* Hf0.5Zr0.5O2 (polar orthorhombic Pca2₁) doped with Al on 6.25% of the cation sublattice and charge-balanced by vacancies on 1.56% of O sites, ε_xx = ε_yy = +1% referred to the polar phase's (001) plane, this phase's own lowest-energy orientation, one SQS realization, Hf15Zr15Al2O63: r2SCAN+rVV10 effective coordination number around O 3.2, average first-shell bond length of O 2.115 Å
* Hf0.5Zr0.5O2 (polar orthorhombic Pca2₁) doped with Mg on 6.25% of the cation sublattice and charge-balanced by vacancies on 3.12% of O sites, ε_xx = ε_yy = +2% referred to the polar phase's (001) plane, this phase's own lowest-energy orientation, one SQS realization, Hf15Zr15Mg2O62: r2SCAN+rVV10 effective coordination number around O 3.3, average first-shell bond length of O 2.137 Å
* scandium- and phosphorus-codoped HfO2, space group Pbcn (No. 60), cation-site fractions 6.25% Sc and 6.25% P, fully relaxed Hf28Sc2P2O64 supercell, one special quasi-random structure: r2SCAN+rVV10 effective coordination number around O 2.7, average first-shell bond length of O 2.024 Å
* cubic rocksalt (B1) Zn0.67Mg0.33O doped with cerium on 2.08% of the cation sites, charge-balanced by vacancies on 2.08% of the cation sites, fully relaxed Zn30Mg16CeO48 supercell, one special quasi-random structure: r2SCAN+rVV10 effective coordination number around O 5.8, average first-shell bond length of O 2.119 Å
* Hf0.25Zr0.75O2 (polar orthorhombic Pca2₁) doped with Al on 12.5% of the cation sublattice and charge-balanced by vacancies on 3.12% of O sites, fully relaxed Zr21Hf7Al4O62 supercell, one special quasi-random structure: r2SCAN+rVV10 (remark: a more distorted form of the stress-free polar phase is lower) effective coordination number around O 3.1, average first-shell bond length of O 2.088 Å
* Sr-doped tetragonal (P42/nmc) Hf0.25Zr0.75O2 with Sr on 6.25% of cation sites and compensating vacancies on 3.12% of O sites, fully relaxed Zr23Hf7Sr2O62 supercell, one special quasi-random structure: r2SCAN+rVV10 (remark: the tetragonal cell is distorted, and is tetragonal only on average; nearer to cubic than to tetragonal) effective coordination number around O 3.4, average first-shell bond length of O 2.153 Å
* antipolar Pbca-HfO2 with 9.38% of the host cations replaced by aluminum and 9.38% by vanadium, fully relaxed Hf26Al3V3O64 supercell, one special quasi-random structure: r2SCAN+rVV10 effective coordination number around O 3.1, average first-shell bond length of O 2.061 Å
* zb-Zn0.67Mg0.33O:La with La on 4.17% of cation sites and compensating cation vacancies on 2.08%, fully relaxed Zn29Mg16La2O48 supercell, one special quasi-random structure: r2SCAN+rVV10 effective coordination number around O 3.8, average first-shell bond length of O 1.972 Å
* HfO2:(Al,W) in the polar Pca2₁ phase, on 6.25% and 3.12% of cation sites respectively, fully relaxed Hf29Al2WO64 supercell, one special quasi-random structure: r2SCAN+rVV10 effective coordination number around O 3.3, average first-shell bond length of O 2.103 Å
* antipolar orthorhombic (Pbca) ZrO2 with Ba on 6.25% of the cation sites and Mo on 6.25% of the cation sites, stress-free, one quasi-random Zr28Ba2Mo2O64 cell: r2SCAN+rVV10 effective coordination number around O 3.2, average first-shell bond length of O 2.129 Å
* Sn-doped orthorhombic Pbcn Hf0.5Zr0.5O2 with 6.25% of cation sites doped, ε_xx = ε_yy = -2% referred to the polar phase's (001) plane, this phase's own lowest-energy orientation, one SQS realization, Hf15Zr15Sn2O64: r2SCAN+rVV10 effective coordination number around O 2.9, average first-shell bond length of O 2.081 Å
* tetragonal (P42/nmc) Hf0.75Zr0.25O2 with Ca on 3.12% of the cation sites and compensating vacancies on 1.56% of the O sites, stress-free, one quasi-random Hf23Zr8CaO63 cell: r2SCAN+rVV10 effective coordination number around O 3.3, average first-shell bond length of O 2.143 Å
* Hf0.5Zr0.5O2 (polar orthorhombic Pca2₁) doped with Mg on 3.12% of the cation sublattice and charge-balanced by vacancies on 1.56% of O sites, ε_xx = ε_yy = +1% referred to the polar phase's (001) plane, this phase's own lowest-energy orientation, one SQS realization, Zr16Hf15MgO63: r2SCAN+rVV10 effective coordination number around O 3.4, average first-shell bond length of O 2.137 Å
* cubic zinc-blende ZnO with 25% of the cations substituted by Na and 25% by Al, fully relaxed Zn24Na12Al12O48 supercell, one special quasi-random structure: r2SCAN+rVV10 effective coordination number around O 3.1, average first-shell bond length of O 1.896 Å
* (Li, Al) co-doped layered hexagonal ZnO with 8.33% Li and 8.33% Al on the cation sites, layers held flat, fully relaxed Zn40Li4Al4O48 supercell, one special quasi-random structure: r2SCAN+rVV10 effective coordination number around O 4.3, average first-shell bond length of O 1.995 Å
* tetragonal (P42/nmc) phase of Hf0.5Zr0.5O2 with cation-site Al on 6.25% of cation sites and anion-site F on 3.12% of anion sites, fully relaxed Hf15Zr15Al2O62F2 supercell, one special quasi-random structure: r2SCAN+rVV10 effective coordination number around O 3.2, average first-shell bond length of O 2.111 Å, effective coordination number around F 1.9, average first-shell bond length of F 2.069 Å
* polar orthorhombic (Pca21) ZrO2 with Ca on 6.25% of the cation sites and Ta on 12.5% of the cation sites, stress-free, one quasi-random Zr26Ta4Ca2O64 cell: r2SCAN+rVV10 effective coordination number around O 3.3, average first-shell bond length of O 2.130 Å
* tetragonal (P42/nmc) HfO2 with Mg on 6.25% of the cation sites and Mo on 6.25% of the cation sites, stress-free, one quasi-random Hf28Mg2Mo2O64 cell: r2SCAN+rVV10 (remark: the tetragonal cell is distorted, and is tetragonal only on average) effective coordination number around O 3.2, average first-shell bond length of O 2.099 Å